Within HSE06, Al3BN2P2 in P-4m2 (+2.4% (001) biaxial strain, out-of-plane dimension fixed) is found to have a computed smallest valence-to-conduction band gap at the same k-point of 1.325 eV, a strain energy of 16.07 meV atom⁻¹ and a half-trace of the in-plane stress tensor (compression negative) of 7.980 GPa.